Calculations on Ta2MoO8 (tantalum molybdenum oxide) [Cmm2] (at a pressure of 5 GPa) with GLLB-SC yield a hole mass (harmonic mean over directions) of 2.599 m_e. Calculations on intermetallic Ca3Ag4In2 [C2/m] with SevenNet-l3i5 (machine-learned potential) (remark: without LO-TO splitting) yield a top optical phonon of 172 cm-1.